Relaxed structures from a DFT study of these cases, among others:
- the reaction O(surface) + H2S(g) → S(surface) + H2O(g) on a rearranged form of bare monoclinic HfO2(001), after replacing 0.9 O per nm² by S
- the reaction O(surface) + 1/2 S2(g) → S(surface) + 1/2 O2(g) on a rearranged form of bare monoclinic HfO2(001), after replacing 0.9 O per nm² by S
- the reaction O(surface) + H2S(g) → S(surface) + H2O(g) on a rearranged form of bare monoclinic HfO2(001), after replacing 2.8 O per nm² by S
- the reaction O(surface) + 1/2 S2(g) → S(surface) + 1/2 O2(g) on a rearranged form of bare monoclinic HfO2(001), after replacing 2.8 O per nm² by S
- the reaction O(surface) + H2S(g) → S(surface) + H2O(g) on a rearranged form of bare monoclinic HfO2(001), after replacing 5.7 O per nm² by S
- the reaction O(surface) + 1/2 S2(g) → S(surface) + 1/2 O2(g) on a rearranged form of bare monoclinic HfO2(001), after replacing 5.7 O per nm² by S
- the reaction O(surface) + H2S(g) → S(surface) + H2O(g) on a rearranged form of bare monoclinic HfO2(001), after replacing 8.5 O per nm² by S
- the reaction O(surface) + 1/2 S2(g) → S(surface) + 1/2 O2(g) on a rearranged form of bare monoclinic HfO2(001), after replacing 8.5 O per nm² by S

They can include metastable forms and reference structures, such as a clean host or a free molecule. Learned potentials proposed many of the starting structures, and made any amorphous part.

The surface at one coverage (Hf32O63S), relaxed in r2SCAN+rVV10 with the first 24 atoms held:
96
Lattice="10.179 0 0 0 10.3684 0 0 0 29" pbc="T T F"
O 4.043 3.686 2
O 9.132 3.686 2
O 4.043 8.87 2
O 9.132 8.87 2
O 1.29 1.035 2.263
O 6.38 1.035 2.263
O 1.29 6.219 2.263
O 6.38 6.219 2.263
Hf 2.806 4.949 2.895
Hf 7.896 4.949 2.895
Hf 2.806 10.133 2.895
Hf 7.896 10.133 2.895
Hf 0.106 2.399 3.099
Hf 5.196 2.399 3.099
Hf 0.106 7.583 3.099
Hf 5.196 7.583 3.099
O 1.55 3.67 3.667
O 6.64 3.67 3.667
O 1.55 8.854 3.667
O 6.64 8.854 3.667
O 3.633 1.3 3.998
O 8.723 1.3 3.998
O 3.633 6.484 3.998
O 8.723 6.484 3.998
O 3.923 3.958 4.589
O 9.017 3.972 4.589
O 9.02 9.148 4.596
O 3.932 9.154 4.554
O 0.87 1.594 5.005
O 5.963 1.599 4.992
O 0.873 6.779 4.988
O 5.963 6.776 4.971
Hf 2.486 7.979 5.45
Hf 2.459 2.82 5.482
Hf 7.564 2.803 5.465
Hf 7.568 7.968 5.46
Hf 4.725 0.237 5.798
Hf 9.848 0.218 5.842
Hf 4.759 5.405 5.815
Hf 9.832 5.425 5.823
O 6.332 9.378 6.247
O 6.319 4.14 6.299
O 1.216 4.172 6.308
O 1.229 9.33 6.31
O 3.164 1.302 6.75
O 8.263 6.45 6.685
O 3.204 6.478 6.704
O 8.271 1.294 6.754
O 3.633 9.03 7.084
O 3.557 3.833 7.195
O 8.671 3.811 7.188
O 8.704 9.027 7.201
O 5.601 6.196 7.597
O 0.435 0.982 7.705
O 5.498 0.98 7.68
O 0.471 6.216 7.679
Hf 7.115 10.119 8.038
Hf 2.04 4.941 8.11
Hf 7.167 4.97 8.082
Hf 2.117 10.127 8.085
Hf 4.411 7.612 8.409
Hf 9.359 2.345 8.496
Hf 4.267 2.358 8.531
Hf 9.545 7.673 8.544
O 6.11 8.658 8.873
O 0.69 3.622 8.95
O 5.753 3.747 8.956
O 0.951 8.828 9.035
O 2.915 6.452 9.286
O 8.049 6.453 9.301
O 2.689 1.232 9.425
O 7.72 1.265 9.378
O 3.445 9.079 9.667
O 8.157 3.931 9.842
O 3.033 3.903 9.852
O 8.442 9.061 9.978
O 5.289 6.726 10.249
O 10.082 1.489 10.439
O 5.031 1.68 10.351
O 0.219 6.853 10.405
Hf 6.937 7.761 10.73
Hf 1.996 7.875 10.74
Hf 1.456 2.794 10.822
Hf 6.453 3 10.824
Hf 4.022 5.366 10.942
Hf 9.191 5.377 10.954
Hf 8.45 0.507 11.072
Hf 3.61 0.301 11.18
O 0.388 4.165 11.724
O 5.404 4.273 11.824
O 2.841 6.507 11.931
O 7.909 6.477 11.918
O 2.174 9.449 11.865
O 2.684 1.828 12
O 7.666 1.985 12.013
S 6.089 9.656 12.049

The surface at one coverage (Hf32O61S3), relaxed in r2SCAN+rVV10 with the first 24 atoms held:
96
Lattice="10.179 0 0 0 10.3684 0 0 0 29" pbc="T T F"
O 4.043 3.686 2
O 9.132 3.686 2
O 4.043 8.87 2
O 9.132 8.87 2
O 1.29 1.035 2.263
O 6.38 1.035 2.263
O 1.29 6.219 2.263
O 6.38 6.219 2.263
Hf 2.806 4.949 2.895
Hf 7.896 4.949 2.895
Hf 2.806 10.133 2.895
Hf 7.896 10.133 2.895
Hf 0.106 2.399 3.099
Hf 5.196 2.399 3.099
Hf 0.106 7.583 3.099
Hf 5.196 7.583 3.099
O 1.55 3.67 3.667
O 6.64 3.67 3.667
O 1.55 8.854 3.667
O 6.64 8.854 3.667
O 3.633 1.3 3.998
O 8.723 1.3 3.998
O 3.633 6.484 3.998
O 8.723 6.484 3.998
O 3.922 3.966 4.607
O 9.021 3.967 4.581
O 3.92 9.148 4.593
O 9.018 9.143 4.57
O 0.887 1.582 4.974
O 5.972 1.577 4.968
O 0.884 6.767 4.976
O 5.968 6.768 4.991
Hf 2.462 2.806 5.475
Hf 7.561 2.795 5.453
Hf 2.471 7.981 5.475
Hf 7.561 7.989 5.465
Hf 4.735 0.239 5.819
Hf 9.845 0.217 5.804
Hf 4.752 5.417 5.837
Hf 9.842 5.416 5.816
O 6.306 4.138 6.306
O 1.232 4.168 6.313
O 1.202 9.297 6.339
O 6.28 9.314 6.319
O 3.186 1.31 6.722
O 8.287 1.28 6.678
O 3.207 6.496 6.726
O 8.293 6.48 6.72
O 8.667 9.012 7.139
O 8.698 3.837 7.155
O 3.592 3.861 7.234
O 3.577 9.049 7.199
O 0.471 1.016 7.619
O 5.566 1.057 7.616
O 0.502 6.231 7.656
O 5.566 6.194 7.689
Hf 7.144 4.884 8.11
Hf 2.059 4.967 8.114
Hf 2.017 10.112 8.125
Hf 7.169 10.165 8.057
Hf 4.324 2.371 8.487
Hf 9.465 2.419 8.464
Hf 9.348 7.531 8.477
Hf 4.398 7.634 8.496
O 0.882 3.6 8.982
O 5.907 3.572 9.016
O 0.617 8.954 9.107
O 5.805 9.034 9.057
O 7.907 1.316 9.239
O 2.806 1.249 9.323
O 7.897 6.351 9.302
O 2.901 6.431 9.35
O 8.237 9.032 9.728
O 8.313 3.845 9.814
O 3.066 9.044 9.838
O 3.234 3.903 10.019
O 0.161 1.478 10.262
O 5.176 1.53 10.32
O 0.012 6.711 10.32
O 5.254 6.937 10.339
Hf 6.897 2.513 10.656
Hf 1.628 2.76 10.847
Hf 1.687 7.724 10.797
Hf 9.573 10.13 10.84
Hf 3.822 0.248 11.029
Hf 4.102 5.492 11.02
Hf 6.551 8.437 10.988
Hf 8.654 5.587 11.113
O 0.788 9.159 11.798
O 7.762 7.159 11.897
O 5.058 9.365 11.885
O 2.652 1.499 11.971
O 2.835 6.575 11.965
S 6.186 4.401 12.131
S 7.721 0.553 12.212
S 0.268 4.203 12.269

The surface at one coverage (Hf32O58S6), relaxed in r2SCAN+rVV10 with the first 24 atoms held:
96
Lattice="10.179 0 0 0 10.3684 0 0 0 29" pbc="T T F"
O 4.043 3.686 2
O 9.132 3.686 2
O 4.043 8.87 2
O 9.132 8.87 2
O 1.29 1.035 2.263
O 6.38 1.035 2.263
O 1.29 6.219 2.263
O 6.38 6.219 2.263
Hf 2.806 4.949 2.895
Hf 7.896 4.949 2.895
Hf 2.806 10.133 2.895
Hf 7.896 10.133 2.895
Hf 0.106 2.399 3.099
Hf 5.196 2.399 3.099
Hf 0.106 7.583 3.099
Hf 5.196 7.583 3.099
O 1.55 3.67 3.667
O 6.64 3.67 3.667
O 1.55 8.854 3.667
O 6.64 8.854 3.667
O 3.633 1.3 3.998
O 8.723 1.3 3.998
O 3.633 6.484 3.998
O 8.723 6.484 3.998
O 3.932 3.959 4.579
O 9.016 3.97 4.577
O 9.021 9.143 4.578
O 3.927 9.154 4.577
O 0.885 1.576 4.988
O 5.971 1.579 4.97
O 0.882 6.763 4.97
O 5.974 6.76 4.988
Hf 2.476 2.799 5.465
Hf 7.568 2.79 5.454
Hf 2.479 7.974 5.454
Hf 7.565 7.983 5.465
Hf 4.742 0.238 5.822
Hf 9.857 0.205 5.821
Hf 4.767 5.39 5.821
Hf 9.832 5.422 5.821
O 6.298 4.103 6.333
O 1.217 4.156 6.289
O 1.208 9.286 6.334
O 6.305 9.339 6.289
O 3.177 1.287 6.746
O 8.299 1.285 6.703
O 3.21 6.47 6.704
O 8.267 6.471 6.746
O 8.682 3.838 7.144
O 3.593 9.022 7.144
O 3.588 3.819 7.157
O 8.677 9.003 7.156
O 5.583 1.068 7.634
O 0.494 6.252 7.635
O 0.471 0.981 7.668
O 5.561 6.165 7.669
Hf 7.129 4.886 8.127
Hf 2.085 4.967 8.052
Hf 2.039 10.071 8.128
Hf 7.174 10.151 8.051
Hf 9.464 2.421 8.448
Hf 4.376 7.606 8.449
Hf 4.256 2.338 8.507
Hf 9.345 7.522 8.507
O 0.776 3.722 8.951
O 5.864 8.909 8.953
O 5.753 3.704 9.122
O 0.661 8.892 9.124
O 7.98 1.238 9.309
O 2.892 6.423 9.311
O 2.795 1.168 9.371
O 7.887 6.35 9.37
O 8.244 3.794 9.741
O 3.153 8.979 9.741
O 3.139 3.886 9.776
O 8.228 9.069 9.774
O 5.144 1.489 10.297
O 0.154 1.645 10.327
O 0.056 6.673 10.297
O 5.245 6.832 10.328
Hf 6.851 2.464 10.649
Hf 1.762 7.649 10.65
Hf 1.403 3.15 10.905
Hf 4.347 5.149 10.875
Hf 6.491 8.339 10.908
Hf 9.438 10.328 10.873
Hf 3.686 0.254 11.094
Hf 8.778 5.438 11.092
O 0.017 4.24 11.719
O 5.102 9.424 11.722
S 6.345 4.335 12.18
S 1.256 9.519 12.182
S 7.79 0.831 12.345
S 2.704 6.024 12.349
S 2.923 2.134 12.526
S 8.013 7.317 12.525

The surface at one coverage (Hf32O55S9), relaxed in r2SCAN+rVV10 with the first 24 atoms held:
96
Lattice="10.179 0 0 0 10.3684 0 0 0 29" pbc="T T F"
O 4.043 3.686 2
O 9.132 3.686 2
O 4.043 8.87 2
O 9.132 8.87 2
O 1.29 1.035 2.263
O 6.38 1.035 2.263
O 1.29 6.219 2.263
O 6.38 6.219 2.263
Hf 2.806 4.949 2.895
Hf 7.896 4.949 2.895
Hf 2.806 10.133 2.895
Hf 7.896 10.133 2.895
Hf 0.106 2.399 3.099
Hf 5.196 2.399 3.099
Hf 0.106 7.583 3.099
Hf 5.196 7.583 3.099
O 1.55 3.67 3.667
O 6.64 3.67 3.667
O 1.55 8.854 3.667
O 6.64 8.854 3.667
O 3.633 1.3 3.998
O 8.723 1.3 3.998
O 3.633 6.484 3.998
O 8.723 6.484 3.998
O 3.925 3.955 4.57
O 9.014 3.967 4.575
O 9.011 9.146 4.601
O 3.928 9.152 4.579
O 5.989 1.566 4.948
O 0.89 1.553 4.979
O 0.893 6.744 4.96
O 5.985 6.76 4.959
Hf 2.474 7.97 5.45
Hf 2.475 2.783 5.46
Hf 7.571 2.786 5.457
Hf 7.538 8.013 5.489
Hf 4.763 0.238 5.813
Hf 9.851 0.207 5.844
Hf 4.763 5.404 5.794
Hf 9.819 5.426 5.815
O 1.163 4.101 6.315
O 6.276 4.088 6.331
O 6.308 9.361 6.339
O 1.19 9.258 6.357
O 3.201 1.272 6.742
O 8.327 1.316 6.739
O 3.206 6.46 6.682
O 8.286 6.506 6.744
O 3.554 3.802 7.125
O 8.675 3.862 7.133
O 3.601 9.016 7.139
O 8.656 9.055 7.204
O 5.643 1.141 7.581
O 0.503 6.271 7.63
O 5.616 6.257 7.563
O 0.545 1.02 7.652
Hf 2.051 4.925 8.042
Hf 7.092 4.887 8.104
Hf 2.067 10.053 8.121
Hf 7.143 10.211 8.163
Hf 9.529 2.457 8.426
Hf 4.377 7.579 8.42
Hf 4.284 2.352 8.49
Hf 9.321 7.538 8.478
O 5.85 8.867 8.968
O 0.715 3.826 9.077
O 5.532 4.008 9.068
O 0.61 8.937 9.172
O 2.932 6.331 9.26
O 7.833 6.377 9.349
O 2.924 1.064 9.369
O 8.256 1.17 9.399
O 3.116 3.725 9.739
O 8.201 3.78 9.685
O 3.098 8.865 9.732
O 8.215 9.004 9.794
O 0.317 1.615 10.329
O 0.037 6.622 10.295
O 5.254 6.758 10.301
S 5.551 1.264 10.512
Hf 4.521 4.953 10.682
Hf 1.81 7.447 10.668
Hf 9.646 10.201 10.704
Hf 6.504 8.258 10.898
Hf 1.494 3.153 10.989
Hf 8.667 5.536 11.072
Hf 3.451 0.07 11.217
Hf 7.642 2.416 11.159
S 2.52 5.539 12.135
S 6.34 4.266 12.188
S 1.278 9.286 12.23
S 9.67 3.747 12.412
S 8.211 0.453 12.515
S 4.883 9.014 12.525
S 2.838 1.987 12.588
S 7.976 7.247 12.557

The surface at one coverage (Hf32O52S12), relaxed in r2SCAN+rVV10 with the first 24 atoms held:
96
Lattice="10.179 0 0 0 10.3684 0 0 0 29" pbc="T T F"
O 4.043 3.686 2
O 9.132 3.686 2
O 4.043 8.87 2
O 9.132 8.87 2
O 1.29 1.035 2.263
O 6.38 1.035 2.263
O 1.29 6.219 2.263
O 6.38 6.219 2.263
Hf 2.806 4.949 2.895
Hf 7.896 4.949 2.895
Hf 2.806 10.133 2.895
Hf 7.896 10.133 2.895
Hf 0.106 2.399 3.099
Hf 5.196 2.399 3.099
Hf 0.106 7.583 3.099
Hf 5.196 7.583 3.099
O 1.55 3.67 3.667
O 6.64 3.67 3.667
O 1.55 8.854 3.667
O 6.64 8.854 3.667
O 3.633 1.3 3.998
O 8.723 1.3 3.998
O 3.633 6.484 3.998
O 8.723 6.484 3.998
O 3.924 3.958 4.592
O 9.015 3.96 4.582
O 3.926 9.144 4.582
O 9.014 9.143 4.592
O 0.902 1.552 4.958
O 5.992 1.557 4.959
O 0.902 6.742 4.959
O 5.992 6.737 4.958
Hf 2.469 2.788 5.465
Hf 7.55 2.808 5.474
Hf 2.461 7.993 5.474
Hf 7.558 7.972 5.465
Hf 4.773 0.212 5.809
Hf 9.847 0.225 5.821
Hf 4.757 5.41 5.821
Hf 9.863 5.396 5.809
O 1.17 4.066 6.376
O 6.268 4.101 6.377
O 6.26 9.25 6.375
O 1.179 9.286 6.377
O 3.241 1.292 6.691
O 8.329 1.327 6.704
O 3.24 6.511 6.704
O 8.331 6.476 6.691
O 3.553 3.855 7.174
O 8.662 3.858 7.155
O 3.573 9.043 7.155
O 8.643 9.039 7.174
O 0.543 1.079 7.61
O 5.649 1.077 7.604
O 0.56 6.261 7.604
O 5.633 6.263 7.61
Hf 7.193 4.994 8.131
Hf 2.103 10.178 8.131
Hf 1.97 4.851 8.183
Hf 7.06 10.035 8.183
Hf 9.389 2.349 8.404
Hf 4.402 2.434 8.398
Hf 4.3 7.533 8.404
Hf 9.491 7.618 8.398
O 0.519 3.842 9.149
O 5.819 3.789 9.125
O 0.73 8.973 9.125
O 5.61 9.025 9.149
O 8.045 1.093 9.314
O 2.923 1.319 9.259
O 2.956 6.278 9.314
O 8.012 6.503 9.259
O 3.139 3.784 9.816
O 8.221 3.792 9.755
O 3.131 8.977 9.755
O 8.228 8.967 9.816
S 5.346 1.307 10.691
S 0.394 1.47 10.684
S 0.257 6.492 10.691
S 5.483 6.656 10.684
Hf 6.561 3.487 11.072
Hf 9.752 3.981 11.137
Hf 1.471 8.672 11.072
Hf 4.662 9.165 11.138
Hf 8.417 0.236 11.19
Hf 2.88 2.209 11.199
Hf 3.328 5.42 11.19
Hf 7.97 7.394 11.199
S 2.839 0.075 12.458
S 1.609 4.019 12.547
S 7.928 5.259 12.457
S 6.698 9.204 12.547
S 8.142 2.281 12.553
S 4.624 3.817 12.566
S 3.052 7.466 12.554
S 9.714 9.001 12.566
